Simulation summary

[r2SCAN] MnZr2S4 (Cm): magnetic moment at the Mn site = 3.63 μ_B
[r2SCAN+U shifted to the HSE06 gap] triclinic Mn3FeSn2P6O24 (P1): long-wavelength refractive index = 1.94, ε∞ = 3.75, n(589 nm) = 1.34, Δn(λ → ∞) = 0.239, Δn at 589 nm = 0.809, direct absorption edge (α = 1 μm⁻¹) = 1.53 eV
[r2SCAN+rVV10] monoclinic GdTlP2S6 (P21): mh* (∥ a) = 0.53 m_e, effective hole mass parallel to b = 2.5 m_e, effective mass of holes along c* = 8.8 m_e
[r2SCAN+U] Sr2TaMoO6 (P21/c): magnetic moment = 0.00 μ_B/atom
[r2SCAN shifted to the HSE06 gap + spin-orbit coupling] K2UO4 (Pbam): RI at 589 nm (along a) = 1.75, refractive index nb at 589 nm = 1.85, RI at 589 nm (along c) = 1.95
[r2SCAN+U] trigonal Hf2UBa3O9 (P-3m1): calculated E_gap = 1.42 eV
[r2SCAN] HfMnAl (Imma): single-crystal elastic constant C44 = 93.7 GPa, single-crystal elastic constant C55 = 89.6 GPa, single-crystal elastic constant C66 = 74.0 GPa
[r2SCAN+rVV10] C3H5N5O (P21/c): single-crystal elastic constant C46 = -6.3 GPa